DFT results

| formula | system | method | remark | isotropic ⁶⁹Ga hyperfine coupling a [MHz] | axial ⁶⁹Ga hyperfine coupling b (A∥ = a + 2b) [MHz] |
|---|---|---|---|---|---|
| gallium(III) nitride (GaN) | gallium–nitrogen divacancy, charge +1, spin 1/2, about C1 symmetry, nucleus: Ga with 4 N at 1.92 to 1.95 Å, 1.92 Å from the atom with the most spin | r2SCAN on HSE06 geometries | the isotropic part lacks core polarization; in a test radical the isotropic part was over 25% off the all-electron value | -109 | 0.94 |